{"compound": "tetragonal HfInIrRh", "space_group": "I-4m2", "method": "DFT (r2SCAN)", "EFG V_zz (Ir) [×10²¹ V/m²]": 5.18, "electric field gradient asymmetry η at the iridium nucleus": 0.00, "magnitude of the Ir quadrupole coupling constant [MHz]": 102, "highest pure quadrupole resonance frequency of iridium [MHz]": 51.1}
{"compound": "monoclinic Ca3Ga3Ir", "space_group": "C2/m", "method": "DFT (r2SCAN)", "EFG V_zz (Ir) [×10²¹ V/m²]": 8.27, "electric field gradient asymmetry η at the iridium nucleus": 0.75, "magnitude of the Ir quadrupole coupling constant [MHz]": 163, "highest pure quadrupole resonance frequency of iridium [MHz]": 89.0}
{"compound": "orthorhombic Bi2PtSr", "space_group": "Cmmm", "method": "r2SCAN+rVV10", "EFG V_zz (Pt) [×10²¹ V/m²]": 33.4, "electric field gradient asymmetry η at the platinum nucleus": 0.35}
{"compound": "tetragonal Fe2GaPt9", "space_group": "P4/mmm", "method": "DFT (r2SCAN)", "EFG V_zz (Fe) [×10²¹ V/m²]": -0.54}
{"compound": "orthorhombic Ba8PdPt2Rh", "space_group": "Cmmm", "method": "DFT (r2SCAN)", "EFG V_zz (Pt) [×10²¹ V/m²]": -5.40, "electric field gradient asymmetry η at the platinum nucleus": 0.82}
{"compound": "hexagonal Al3Pt2Y", "space_group": "P6/mmm", "method": "DFT (r2SCAN)", "EFG V_zz (Pt) [×10²¹ V/m²]": -12.7, "electric field gradient asymmetry η at the platinum nucleus": 0.40}
{"compound": "La2Au4ZnGe3", "space_group": "P-4m2", "method": "DFT (r2SCAN)", "EFG V_zz (La) [×10²¹ V/m²]": 4.66}
{"compound": "monoclinic Au2Bi5Sr5", "space_group": "C2/m", "method": "r2SCAN+rVV10", "EFG V_zz (Au) [×10²¹ V/m²]": 32.2, "electric field gradient asymmetry η at the gold nucleus": 0.14, "magnitude of the Au quadrupole coupling constant [MHz]": 426, "highest pure quadrupole resonance frequency of gold [MHz]": 214}
{"compound": "orthorhombic AuIr2La4", "space_group": "Pnma", "method": "DFT (r2SCAN)", "EFG V_zz (Au) [×10²¹ V/m²]": 5.13, "electric field gradient asymmetry η at the gold nucleus": 0.07, "magnitude of the Au quadrupole coupling constant [MHz]": 67.8, "highest pure quadrupole resonance frequency of gold [MHz]": 33.9}
{"compound": "rhombohedral Pt2ScSr", "space_group": "R-3m", "method": "DFT (r2SCAN)", "EFG V_zz (Pt) [×10²¹ V/m²]": 1.33, "electric field gradient asymmetry η at the platinum nucleus": 0.00}
{"compound": "AuCrS2", "space_group": "R-3m", "method": "DFT (r2SCAN)", "EFG V_zz (Au) [×10²¹ V/m²]": -47.2, "electric field gradient asymmetry η at the gold nucleus": 0.00, "magnitude of the Au quadrupole coupling constant [MHz]": 624, "highest pure quadrupole resonance frequency of gold [MHz]": 312}
{"compound": "tetragonal Ag4Au4In", "space_group": "I4/mmm", "method": "DFT (r2SCAN)", "EFG V_zz (Au) [×10²¹ V/m²]": -2.24, "electric field gradient asymmetry η at the gold nucleus": 0.31, "magnitude of the Au quadrupole coupling constant [MHz]": 29.6, "highest pure quadrupole resonance frequency of gold [MHz]": 15.0}
{"compound": "tetragonal IrRhVW", "space_group": "I-4m2", "method": "DFT (r2SCAN)", "EFG V_zz (Ir) [×10²¹ V/m²]": 1.16, "electric field gradient asymmetry η at the iridium nucleus": 0.00, "magnitude of the Ir quadrupole coupling constant [MHz]": 22.9, "highest pure quadrupole resonance frequency of iridium [MHz]": 11.5}
{"compound": "monoclinic Ge4IrRh3", "space_group": "Pm", "method": "DFT (r2SCAN)", "EFG V_zz (Ir) [×10²¹ V/m²]": 21.8, "electric field gradient asymmetry η at the iridium nucleus": 0.07, "magnitude of the Ir quadrupole coupling constant [MHz]": 429, "highest pure quadrupole resonance frequency of iridium [MHz]": 215}
{"compound": "hexagonal CuGa2PtTi2", "space_group": "P-6m2", "method": "DFT (r2SCAN)", "EFG V_zz (Pt) [×10²¹ V/m²]": 23.0, "electric field gradient asymmetry η at the platinum nucleus": 0.00}
{"compound": "monoclinic AuCu2Ga2", "space_group": "C2/m", "method": "DFT (r2SCAN)", "EFG V_zz (Au) [×10²¹ V/m²]": 7.83, "electric field gradient asymmetry η at the gold nucleus": 0.92, "magnitude of the Au quadrupole coupling constant [MHz]": 104, "highest pure quadrupole resonance frequency of gold [MHz]": 58.6}
{"compound": "trigonal Mg3Pt2Zn4", "space_group": "P-3m1", "method": "DFT (r2SCAN)", "EFG V_zz (Pt) [×10²¹ V/m²]": -1.09, "electric field gradient asymmetry η at the platinum nucleus": 0.00}
{"compound": "tetragonal FePd14V", "space_group": "P4/mmm", "method": "DFT (r2SCAN)", "EFG V_zz (V) [×10²¹ V/m²]": -0.86, "electric field gradient asymmetry η at the vanadium nucleus": 0.00, "magnitude of the V quadrupole coupling constant [MHz]": 1.08, "highest pure quadrupole resonance frequency of vanadium [MHz]": 0.232, "EFG V_zz (Fe) [×10²¹ V/m²]": -2.07, "electric field gradient asymmetry η at the iron nucleus": 0.00}
{"compound": "tetragonal AuMg2Ni2Zn5", "space_group": "P4/mbm", "method": "DFT (r2SCAN)", "EFG V_zz (Au) [×10²¹ V/m²]": -3.40, "electric field gradient asymmetry η at the gold nucleus": 0.00, "magnitude of the Au quadrupole coupling constant [MHz]": 44.9, "highest pure quadrupole resonance frequency of gold [MHz]": 22.5}
{"compound": "tetragonal AuCu2Sb8Y4", "space_group": "I-42m", "method": "DFT (r2SCAN)", "EFG V_zz (Au) [×10²¹ V/m²]": -2.49, "electric field gradient asymmetry η at the gold nucleus": 0.00, "magnitude of the Au quadrupole coupling constant [MHz]": 32.9, "highest pure quadrupole resonance frequency of gold [MHz]": 16.5}
{"compound": "orthorhombic Ge2PtY", "space_group": "Cmcm", "method": "DFT (r2SCAN)", "EFG V_zz (Pt) [×10²¹ V/m²]": -7.94, "electric field gradient asymmetry η at the platinum nucleus": 0.72}
{"compound": "tetragonal BPt2Rh4Y2", "space_group": "I4/mmm", "method": "DFT (r2SCAN)", "EFG V_zz (Rh) [×10²¹ V/m²]": -2.97, "electric field gradient asymmetry η at the rhodium nucleus": 0.35, "EFG V_zz (Pt) [×10²¹ V/m²]": -12.2, "electric field gradient asymmetry η at the platinum nucleus": 0.00}
{"compound": "monoclinic AuGaNi4", "space_group": "C2/m", "method": "DFT (r2SCAN)", "EFG V_zz (Au) [×10²¹ V/m²]": 9.89, "electric field gradient asymmetry η at the gold nucleus": 0.02, "magnitude of the Au quadrupole coupling constant [MHz]": 131, "highest pure quadrupole resonance frequency of gold [MHz]": 65.4}
{"compound": "tetragonal AuCu2Zn", "space_group": "P4/mmm", "method": "DFT (r2SCAN)", "EFG V_zz (Au) [×10²¹ V/m²]": -6.76, "electric field gradient asymmetry η at the gold nucleus": 0.00}
{"compound": "Rh5Ir", "space_group": "C2/m", "method": "DFT (r2SCAN)", "EFG V_zz (Ir) [×10²¹ V/m²]": -1.07, "electric field gradient asymmetry η at the iridium nucleus": 0.46, "magnitude of the Ir quadrupole coupling constant [MHz]": 21.1, "highest pure quadrupole resonance frequency of iridium [MHz]": 10.9}
{"compound": "tetragonal AuIn4Pt", "space_group": "P4/mmm", "method": "DFT (r2SCAN)", "EFG V_zz (Pt) [×10²¹ V/m²]": 1.33, "electric field gradient asymmetry η at the platinum nucleus": 0.00, "EFG V_zz (Au) [×10²¹ V/m²]": -1.29, "electric field gradient asymmetry η at the gold nucleus": 0.00, "magnitude of the Au quadrupole coupling constant [MHz]": 17.1, "highest pure quadrupole resonance frequency of gold [MHz]": 8.53}
{"compound": "MoSi2-type Al2Os", "method": "DFT (r2SCAN)", "EFG V_zz (Os) [×10²¹ V/m²]": -32.4, "electric field gradient asymmetry η at the osmium nucleus": 0.00, "magnitude of the Os quadrupole coupling constant [MHz]": 673, "highest pure quadrupole resonance frequency of osmium [MHz]": 337}
{"compound": "orthorhombic Ga3La2Pt", "space_group": "Pmm2", "method": "DFT (r2SCAN)", "EFG V_zz (Pt) [×10²¹ V/m²]": 44.3, "electric field gradient asymmetry η at the platinum nucleus": 0.44}
{"compound": "tetragonal AgAu2In2Mg5", "space_group": "P4/mbm", "method": "DFT (r2SCAN)", "EFG V_zz (Au) [×10²¹ V/m²]": 4.70, "electric field gradient asymmetry η at the gold nucleus": 0.85, "magnitude of the Au quadrupole coupling constant [MHz]": 62.2, "highest pure quadrupole resonance frequency of gold [MHz]": 34.6}
{"compound": "hexagonal AuC2Sc4Si", "space_group": "P-6m2", "method": "DFT (r2SCAN)", "EFG V_zz (Au) [×10²¹ V/m²]": 26.8, "electric field gradient asymmetry η at the gold nucleus": 0.00, "magnitude of the Au quadrupole coupling constant [MHz]": 354, "highest pure quadrupole resonance frequency of gold [MHz]": 177}
{"compound": "monoclinic Ac3Br3Os", "space_group": "P21/m", "method": "r2SCAN+rVV10", "EFG V_zz (Os) [×10²¹ V/m²]": 14.7, "electric field gradient asymmetry η at the osmium nucleus": 0.74, "magnitude of the Os quadrupole coupling constant [MHz]": 305, "highest pure quadrupole resonance frequency of osmium [MHz]": 166}
{"compound": "monoclinic Au2NiO6Zn", "space_group": "C2/c", "method": "r2SCAN+U", "EFG V_zz (Au) [×10²¹ V/m²]": 6.17, "electric field gradient asymmetry η at the gold nucleus": 0.39, "magnitude of the Au quadrupole coupling constant [MHz]": 81.6, "highest pure quadrupole resonance frequency of gold [MHz]": 41.8}